Calculated properties

hybrid DFT (HSE06) run on TiVCo2SnBi (P-4m2) finished: calculated direct gap E_g^dir = 1.31 eV
hybrid DFT (HSE06) run on Ac2GaN3 (C2/c) finished: calculated direct gap E_g^dir = 2.73 eV, calculated band gap including spin-orbit coupling = 2.59 eV
r2SCANh run on Cd3I5 (#12) finished: calculated direct gap E_g^dir = 2.93 eV, theoretical density = 5.02 g/cm3, ΔE vs. competing phases = 11 meV per atom
hybrid DFT (HSE06) run on AlCaGd2MgNO11Si3 (#22) finished: calculated direct gap E_g^dir = 3.28 eV, calculated band gap including spin-orbit coupling = 3.23 eV